Compound  Space group  System  Functional  Remark  Surface energy [J/m2]
CaSc5Pd6  Cmmm  (010) surface  DFT-r2SCAN  -  1.06
Fe5Ir3  Cmmm  (111) surface  DFT-r2SCAN  -  2.58
ordered Li2Mg0.5Hg0.5  P2_1/m  (101) facet  DFT-r2SCAN  -  0.65
CsC2N5  C2/c  (10-2) facet  DFT-r2SCAN  -  0.10
Be8Cd8Ge16BiP31  P1  (1-10) surface  DFT-r2SCAN  -  0.78
Sr2Ni9Ge  Cmmm  (100) surface  DFT-r2SCAN  -  1.48
Y6MgFe2  Immm  (110) facet  DFT-r2SCAN  -  0.95
TaNb6Au  Pm-3  (110) surface  DFT-r2SCAN  -  2.52
ZrPdAs  Pmmn  (021) surface  DFT-r2SCAN  -  1.43
Rb2Zn3F8  C2/m  (111) facet  r2SCAN+rVV10  -  0.42
KAg15Al16Te8Se24  P1  (110) facet  DFT-r2SCAN  -  0.40
NiGe2  Cmce  (101) facet, spin-restricted  RPBE  -  0.60
pyrite-type ZnSe2  Pa-3  (201) surface  r2SCAN+rVV10  -  0.54
Sr2ZnP2  Cmc2_1  (001) facet  r2SCAN+rVV10  may be polar  0.96
NaAlTi3O8  Cm  (010) facet  DFT-r2SCAN  -  0.95
tetragonal PbTiO3  P4mm  (001) facet  DFT-r2SCAN  may be polar  2.24
ErZn12  I4/mmm  (100) surface  DFT-r2SCAN  -  1.18
ordered inverse spinel Zn2SnO4  P4_322  (103) facet  DFT-r2SCAN  may be polar  1.41
inverse Heusler Fe2CoSi  F-43m  (110) surface  DFT-r2SCAN  -  2.31
CeIr2  Fd-3m  (211) facet  DFT-r2SCAN  -  1.90
Na2Zn2Se3  C2/c  (100) facet  r2SCAN+rVV10  -  0.42
W11Al4  P-1  (10-1) surface  DFT-r2SCAN  -  3.08
BiCo2O6  P-31m  (10-11) facet  r2SCAN+rVV10  -  1.15
chalcopyrite BeSiAs2  -  (101) facet  r2SCAN+rVV10  -  1.22